First-principles data

PdNiSi2 (space group P21/m), +0.5% biaxial strain in the (001) plane by DFT-PBEsol → average DOS within approximately ±0.2 eV of the Fermi level 0.318 states/eV per atom, strain energy 0.390 meV per atom, mean in-plane normal stress in the tension-positive convention 1.111 GPa
Ru2PtPd2Ni3 (space group Pmm2) by DFT-r2SCAN → average DOS within approximately ±0.2 eV of the Fermi level 1.519 states/eV per atom
Co2Ni3Cu2 (space group R3m), -1% biaxial strain in the (0001) plane by AM05 → average DOS within approximately ±0.2 eV of the Fermi level 1.035 states/eV per atom, spin polarization near E<sub>F</sub> -65.41 %, maximum local spin moment 1.707 μB
hexagonal YLa (space group P-6m2) by DFT (LDA) → average DOS within approximately ±0.2 eV of the Fermi level 1.706 states/eV per atom, mean carrier speed at the Fermi energy 2.943 10⁵ m/s
orthorhombic LaLuTe<sub>6</sub> (space group Amm2), +1.2% [100] uniaxial strain by PBE+D3(BJ) → average DOS within approximately ±0.2 eV of the Fermi level 0.251 states/eV per atom, strain energy 0.506 meV per atom, uniaxial normal stress (compression negative) 0.490 GPa
monoclinic Co<sub>3</sub>RuGe<sub>2</sub>Si<sub>2</sub> (space group Cm), (001)-plane biaxial strain: -3% by DFT-PBEsol → average DOS within approximately ±0.2 eV of the Fermi level 0.564 states/eV per atom, strain energy 23.41 meV per atom, mean in-plane normal stress in the tension-positive convention -9.581 GPa
cubic AgTe (space group F-43m) by PW91 → average DOS within approximately ±0.2 eV of the Fermi level 0.893 states/eV per atom, mean carrier speed at the Fermi energy 5.438 10⁵ m/s
SrAl2TaO6 (space group P4/mmm), at 2 GPa by DFT-PBE → average DOS within approximately ±0.2 eV of the Fermi level 0.187 states/eV per atom